DFT results

Q: What does DFT-r2SCAN give for BeAlPTe (R3m)?
A: The K_0 is 73 GPa.

Q: What does DFT-r2SCAN give for K7LaIrTa7O24 (No. 22)?
A: The total magnetic moment per atom is 0.00 μB/atom.

Q: What does DFT-r2SCAN give for Ni4Pt7 (P-1)?
A: The volumetric mass density is 17.36 g/cm³, the signed distance to the hull of all other phases (positive above) is 41 meV atom⁻¹, the crystal binding energy relative to isolated atoms is 5.39 eV atom⁻¹ and the D(E_F) is 0.83 per eV per atom.

Q: What does DFT-r2SCAN give for AgAl16O24 (No. 12)?
A: The volumetric mass density is 3.52 g/cm³, the signed distance to the hull of all other phases (positive above) is 96 meV atom⁻¹, the crystal binding energy relative to isolated atoms is 6.27 eV atom⁻¹ and the D(E_F) is 0.01 per eV per atom.